HISS gives a (010) slab of LaO4Y (space group Cm) (5.9 Å thick film) a calculated minimum vertical band gap of 4.473 eV.
vdW-DF3-opt1 gives the (11-20) surface of TaWMo2P4 (space group P3m1) (8.1 Å film) a workfunction of 4.68 eV.
DFT (PBEsol) predicts that ordered SrMo0.5W0.5O4 (space group I-4m2) (remark: doubtful) has a hole conductivity effective mass (directional harmonic mean) of 7.976 m₀.
HSE12 predicts that a freestanding sheet of arsenic trioxide has an ionization potential of 7.06 eV.
HISS predicts that the (100) surface of In4AlSb5 (space group I-4m2) (9.1 Å film) has a calculated bandgap energy of 1.48 eV.
r²SCAN+D4 predicts that AgAuIn2Mg2Te6 (space group P1) has a calculated bandgap energy of 0.51 eV.
HSE06 hybrid DFT predicts that Mo substituting for Ti (14-fold site) in Ti3MnRh2 (space group P4/mmm) (1 in 12) has a density of states N(E) averaged over approximately EF ± 0.4 eV of 0.494 states/eV per atom.
r2SCAN meta-GGA predicts that a (11-20) slab of At3KRb2 (space group P-3m1) (5.2 Å thick film) has an ionization potential of 5.46 eV.
r2SCAN meta-GGA predicts that a (010) slab of Ni2Si2Y3 (space group Immm) (4.1 Å thick film) has a workfunction of 3.34 eV.
r2SCAN meta-GGA predicts that AcBiK2Te4 (space group P2/m) has a GH of 15.32 GPa, an E_Hill of 38.41 GPa, a νH of 0.254, a longitudinal sound speed in the polycrystalline material of 2.942 km/s, an isotropic aggregate VS of 1.690 km/s and an elastic-constant Debye temperature TD of 163.9 K.
DFT (PBEsol) gives a gallium substitutional on lead in HgPb2Sn3Te6 (space group P-1) (1 out of 6) a density of states N(E) averaged over approximately EF ± 0.4 eV of 0.350 states/eV per atom.
HSE06 hybrid DFT predicts that TaCo (space group P63/mmc) (remark: doubtful: it includes the strain energy of another functional's geometry) has an enthalpy of formation of 0.12 eV atom⁻¹.